DFT results

Within r²SCAN, AuSnSb (gold tin antimonide) in Pbca, orthorhombic is found to have a density of states within about 0.4 eV of the Fermi energy of 0.279 states/eV per atom.
An As dopant on a Co site (12-fold site) in intermetallic Co2Al5 in P6_3/mmc, hexagonal (1 out of 8) was studied in OFR2, where its density of states within about 0.4 eV of the Fermi energy equals 0.306 states/eV per atom.